DFT results

Calculations on the bond-breaking step HCOOH* → COOH* + hydrogen adatom on ruthenium (0001) with a preadsorbed CH3 density of 5.9 nm⁻² (supercell area of 1.02 nm²) with r2SCAN+rVV10//rev-vdW-DF2 (remark: the same calculation in rev-vdW-DF2 missed its lab check on clean surfaces' barriers) yield an activation energy from the adsorbed reactant of 0.26 eV, a reverse barrier height, Eb,rev, from products at infinite separation on the surface of 1.15 eV and a ΔΔE_TS (covered − clean, each vs. gas phase) of 0.41 eV.
Calculations on the reaction cyclo[C(CHCHO)CHCHCHCH]* → cyclo[C(CHCH)CHCHCHCH]* + O* on Rh(100) with r2SCAN+rVV10//rev-vdW-DF2 (remark: the same calculation in rev-vdW-DF2 missed its lab check) yield an activation energy from the adsorbed reactant of 1.36 eV and an Ea,app (from the gas-phase reactant) of -4.24 eV.